- a free-standing (100) film of 6 cation layers cut from non-polar orthorhombic (Pbcn) Hf0.5Zr0.5O2, indexed on a 4.9 × 5.7 × 5.2 Å cell, Hf and Zr in alternate planes, at +3% biaxial strain, bare: one-shot HSE06 on r2SCAN+rVV10 orbitals and geometries (remark: not checked against measurements; the k-mesh can miss a band edge) mean electron affinity χ of the two faces, referenced to the bulk conduction band minimum 2.80 eV
- the second transition state in the aqueous cleavage of the Si-O bond of Si(CH3)(OH)2-OSi(OH)3 (a cluster model of a low-k organosilicate) by HF with H3O⁺, 3 further explicit waters, etchant at 1 mol/L, its parts already together, associative path; at this point: H transfer: ωB97M-V/SMD//B3LYP-D4 WBI(Si–O_leaving) 0.42, IAO charge on the central Si atom 1.85 e, leaving-oxygen IAO charge -0.94 e
- the gas-phase dissociative ionization e⁻ + MoO2H2 → MoO2H + H⁺ + 2 e⁻: r2SCAN-D4//ωB97X-D3(BJ) (remark: not checked against measurements) thermodynamic threshold energy at 0 K 16.59 eV
- gas-phase dissociative ionization e⁻ + Fe(CO)4(NCMe) → Fe(CO)3(NCMe) + CO⁺ + 2 e⁻, NCMe: acetonitrile: PBE0-D3(BJ)//ωB97X-D3(BJ) (remark: not checked against measurements; the double hybrid and the other functionals disagree) thermodynamic threshold energy at 0 K 15.11 eV
- the reaction Ta(CH3CH(CH2)CH3)(CH3)3Cl* → Ta(CH3C(CH2)CH3)(CH3)3Cl* + H* on Al-terminated Al3Ta(110): RPBE//rev-vdW-DF2 (remark: further bonds break past the saddle) E_TS − E_IS, with the adsorbed reactant as initial state 1.15 eV
- MoOBr2/Mo(110): rev-vdW-DF2 (remark: some starts fell apart, so it may be short-lived) ZPE change on adsorption 0.01 eV, net Bader charge of the adsorbate -1.69 e, work-function difference between the surface with and without the adsorbate, one adsorbate per 1.12 nm² -0.50 eV, upper end of the adsorbate's harmonic vibrational spectrum 449 cm⁻¹
- β-Si3N4(0001) with a mixed termination of 6.0 OH nm⁻² and 6.0 NH nm⁻², etch step (*N)2(*NH)SiF + HF(g) → (*N)2SiF2···*NH2 (HF adding across the Si-N back bond (to *NH)), 1.50 nm² cell: r2SCAN+rVV10 (remark: not checked against measurements; the surface is metastable, as it has a lower form) energy change on adsorption of the intact reactant (negative if bound) -0.48 eV, energy of reaction (infinitely separated reactants to product) 0.24 eV
- amorphous InGaZnO4 generated with a cooling rate of 270 K/ps, O atom (bonded to 2 In, 1 Ga and 1 Zn; to 2 In and 1 Ga without the defect; 2.97 Å from the defect) at interstitial H (charge -1; as H on metal; nearest metals Ga at 1.5 Å, Zn at 2.5 Å, In at 2.6 Å, Zn at 2.9 Å and In at 3.3 Å): r²SCAN (remark: such values missed their lab check; a learned potential made the glass; usually not the lowest form at this charge) ¹⁷O C_Q 2.72 MHz, asymmetry η_Q of the quadrupole coupling tensor 0.18
- dissociative electron ionisation of an isolated Fe(CO)3 molecule into Fe(CO)2⁺, neutral CO and 2 outgoing electrons: B2GP-PLYP-D3(BJ)//ωB97X-D3(BJ) (remark: not checked against measurements; spin-contaminated) thermodynamic threshold energy at 0 K 8.17 eV
- intermetallic Mg2Cu [No. 70], (111) top surface, current in that plane and perpendicular to [1-10], single crystal with fully diffuse surfaces, with a the shortest axis and c the longest: r2SCAN + a Boltzmann size-effect model (remark: not checked against measurements; its bulk resistivity comes from a calculation that missed its lab check) line resistivity at 295 K (5 nm CD, aspect ratio 1) 45.7 uOhm cm, line resistivity at 295 K (10 nm CD, aspect ratio 1) 26.5 uOhm cm, line resistivity at 295 K (20 nm CD, aspect ratio 1) 16.7 uOhm cm
- aluminum antimonide (AlSb) [No. 216], intrinsic stacking fault (ISF) on (111), under 3% tensile strain along the plane's normal, counting the work against that constant stress: r²SCAN (remark: not checked against measurements) fault energy per unit area 20.5 mJ/m²
- hydroxylated (101) face of α-cristobalite SiO2 with 4.9 OH nm⁻² present as single silanols, band of the C-O stretch of CO bonded to Mo (the lower in wavenumber of 2 such; 4 modes per cell) at the reacting site after the step Mo(CO)6 → Mo(CO)5* + CO, 1.6 nm² cell: rev-vdW-DF2 (remark: the product may have lower forms) ⟨d⟩ of the stretching bonds 1.159 Å